SCAN run on Y3CoAl3Si2 [P31m, No. 157] finished: DOS within ~0.4 eV of E_F = 0.310 states/eV per atom
r²SCAN+D3(BJ)-ATM+SOC run on PtAuAg2 [Pmm2, No. 25], neutral vacancy on the Ag sublattice (next to 6 Ag, 4 Au and 2 Pt), periodic cell with 32 atoms finished: DOS within ~0.4 eV of E_F = 0.398 states/eV per atom
hybrid DFT (HSE06) run on Sc3Ti2N4 [C2/m, No. 12] finished: DOS within ~0.4 eV of E_F = 0.273 states/eV per atom
optB86b-vdW run on V2CSi [P63/mmc, No. 194], neutral antisite Si on the vanadium sublattice, periodic cell with 32 atoms finished: DOS within ~0.4 eV of E_F = 0.618 states/eV per atom
HSEsol+SOC run on Nb2Si3C5 [P3m1], B substituting for C (site 3 of 5), 1 in 20 finished: DOS within ~0.4 eV of E_F = 0.250 states/eV per atom
GAM run on Ta2WMn [Fm-3m, No. 225] finished: DOS within ~0.4 eV of E_F = 0.696 states/eV per atom, Hill-averaged shear modulus G_H = 120.1 GPa, Hill-averaged Young's modulus = 308.8 GPa, C11 = 406.3 GPa, C12 = 156.6 GPa, C44 = 117.1 GPa
rev-vdW-DF2 run on Au8Cu3 [C2/m, No. 12], neutral vacancy on the Au sublattice (site 4 of 4), periodic cell with 33 atoms finished: DOS within ~0.4 eV of E_F = 0.312 states/eV per atom
LDA+SOC run on TaMo2ReSe8 [Pmm2, No. 25], substitutional Sb impurity at the Mo site (site 2 of 2), site fraction 1/4 finished: DOS within ~0.4 eV of E_F = 0.383 states/eV per atom, net magnetic moment of the simulation cell (spin only) = 0.006 μB, maximum spin magnetic moment on a single atom = 0.001 μB